amorphous SiO2 with 4.1 OH per nm², band of the C-C stretch of CH3 bonded to C (mixed with the N-C stretch of CH3 bonded to N; the higher in wavenumber of 2 such; one mode per cell) at the reacting site before the step (O)2Hf(NEtMe)2* + H2O → (O)2Hf(NEtMe)(OH)* + HNEtMe (earlier: Hf(NEtMe)4 binds at O-H and loses NEtMe as HNEtMe, then the grafted group loses NEtMe as HNEtMe to another O-H), 1.5 nm² cell / DFT-PBEsol (remark: one small patch, and a learned potential made the glass) / average length of the bonds undergoing the stretching vibration 1.516 Å